DFT results

We ran PBE on Fe2AsBr in P-6m2 (remark: doubtful: it includes the strain energy of another functional's geometry) and found that its E_form is 0.15 eV/atom.
When SnTiSr2O6 in P4/mmm (P4/mmm order with 33% unlike pairs) is calculated with PBEsol, the energy difference ΔE with respect to the Fm-3m ordered configuration is 11.71 meV atom⁻¹.
When ZrTi3Si4 in Pmm2 is calculated with PET-OMat-S (machine-learned potential), the volume is 15.7 Å³/atom.
We ran PBEsol on Hg6ZnMgSeSTe6 in R3m (+1.5% biaxial strain in the (0001) plane, other dimensions held) and found that its average nearest-neighbor distance is 2.663 Å, its minimum first-shell distance around S is 2.374 Å and its d_max from S to its first coordination shell is 2.675 Å.